Cd4SSe3 [R3m] by TASK => computed band-gap energy 2.0 eV
Pb3Sn2Se4Te [#160] by DFT-r2SCAN => lattice constant a 4.370 angstrom, c 53.96 angstrom, density 7.272 g/cm^3
ordered SnSe0.5S1.5 [#166] by DFT-HSE06 => computed band-gap energy 1.6 eV
Y5Ta2O12 [#12] by SevenNet-l3i5 (machine-learned potential) => Voigt–Reuss–Hill shear modulus 61.81 GPa, E_Hill 163.0 GPa, max. Γ phonon freq. (computed cell) 789.6 cm⁻¹, polycrystalline Poisson's ratio ν (Hill average) 0.319, polycrystalline longitudinal sound velocity 6.056 km s⁻¹, aggregate shear-wave velocity VS 3.124 km s⁻¹
ordered Sc4ZrZn0.5Hg0.5 [#139] by DFT-r2SCAN => lattice constant a 4.591 angstrom, c 26.27 angstrom, density 4.848 g/cm^3, mean nearest-neighbour distance 3.079 angstrom
CsVSe3 [C2221] by DFT-PBEsol => lowest zone-center optical phonon frequency (negative if imaginary) 40.85 cm⁻¹
BaSi6N8O [#44] by DFT-r2SCAN (remark: without LO-TO splitting) => highest Γ-point phonon frequency 1157 cm⁻¹
NaLi2AcP2 [P-3m1], -1.5% biaxial strain in the (0001) plane by DFT-PBEsol => lowest zone-center optical phonon frequency (negative if imaginary) 104.6 cm⁻¹
ScIrCoAl [F-43m] by TPSS (remark: doubtful: it includes the strain energy of another functional's geometry) => formation enthalpy -0.8 eV/atom
Mg2ScGe [#123] by DFT-PBEsol => average volume per atom 19 A^3/atom
LuNi4Ge [F-43m] by rMS-RPBEl => average DOS within approximately ±0.2 eV of the Fermi level 0.764 states/eV per atom
TiHg [#129] by HISS => lowest zone-center optical phonon frequency (negative if imaginary) 42.52 cm⁻¹
Bi2S2Te [#8] by AFQMC => cohesive energy 3.085 eV/atom
Pd4Ag [#166] by EAM (force field) (remark: without LO-TO splitting) => highest Γ-point phonon frequency 206 cm⁻¹
Mn3Pt [#221] by HISS => magnetization M 3.0 μB/atom
zinc molybdate (ZnMoO4) [#14] by DFT-HSE06 => lowest zone-center optical phonon frequency (negative if imaginary) 10.82 cm⁻¹
rubidium orthovanadate (Rb3VO4) [#215] by vdW-DF => Voigt–Reuss–Hill shear modulus 5.68 GPa, E_Hill 16.14 GPa, elastic stiffness constant C11 50.71 GPa, elastic stiffness constant C12 25.70 GPa, elastic stiffness constant C44 3.13 GPa
ordered InP0.875As0.125 [#216] by PET-MAD-S 1.6+D3(BJ) (machine-learned potential) => calculated Vickers hardness (empirical relation) 4.382 GPa, polycrystalline longitudinal sound velocity 4.613 km s⁻¹, aggregate shear-wave velocity VS 2.436 km s⁻¹, Debye temperature ΘD from the average sound velocity 274.8 K
cubic zinc selenide by r2SCAN+D3(BJ) => energy relative to wurtzite -4.70 meV atom⁻¹
BaAl2S2Se2 [Cccm] by HSE12s => direction-averaged hole mass mh (harmonic mean) 0.715 m_e, Voigt–Reuss–Hill shear modulus 18.79 GPa, E_Hill 47.19 GPa, polycrystalline Poisson's ratio ν (Hill average) 0.256, polycrystalline longitudinal sound velocity 4.010 km s⁻¹, aggregate shear-wave velocity VS 2.296 km s⁻¹
germanium tetrafluoride (GeF4) [#217], at 6 gigapascals by HSE06+D3 (remark: without LO-TO splitting) => highest Γ-point phonon frequency 771 cm⁻¹
Ga3AlAs4 [P-4m2] by N12 => computed direct gap Eg,dir 0.836 eV [expt.: Ga0.75Al0.25As (alloy, F-43m): band gap = 1.81 eV (film, 300 K, direct, reflectivity)]
AuMnO2 [C2/m], on the lattice of AgMnO2 by MS-PBEl => max. atomic spin moment ms 3.730 μB
LaZrCu2Ga2 [#187] by PET-MAD-S 1.6 (machine-learned potential) => lowest zone-center optical phonon frequency (negative if imaginary) 73.88 cm⁻¹